First-principles data

P-3m1 BaMg2Bi2(0001)/F-43m ZnTe(110) interface by r2SCAN+rVV10 => separation work 0.497 J m-2, minimum interfacial distance 2.75 Å, interfacial dipole energy -0.762 eV
Ba4Cu2Sc2O9 (space group Fmmm) by DFT (r2SCAN) => ΔHf -2.70 eV/atom
Zn on amorphous HfO2 by DFT (r2SCAN) (remark: a learned potential made the glass) => electrode work function (WF) after interface cleavage 4.16 eV, unrelaxed work of separation 0.869 J m-2
β-Al0.25In0.25Ga1.5O3/β-Al0.25Ga1.75O3 on β-Al0.25In0.25Ga1.5O3(010) by a dielectric-dependent hybrid + SOC (remark: this method failed a lab check: barrier for holes) => barrier height for holes going from β-Al0.25In0.25Ga1.5O3 to β-Al0.25Ga1.75O3 -0.0342 eV